DFT results

At the PBEsol level, Ga2BAs3 (Cmc21) shows a calculated bandgap of 0.24 eV.